Calculated properties

formula  space group  case  method  surface energy [J/m²]
CaRh3Ga2  P6/mmm  (21-31) surface  r2SCAN  1.58
Cs₄ZnSe₄(001) surface  P2₁/m  -  r2SCAN+rVV10  0.14
ScTiGa4  I-4m2  (118) surface  r2SCAN  1.18
TaNi(111) surface  Cmcm  no spin  r2SCAN  2.41